{"compound": "V4Mo3Rh", "space_group": "Pmmm", "method": "r²SCAN", "ρλ along the worst axis [×10⁻¹⁶ Ω m²]": 11.2}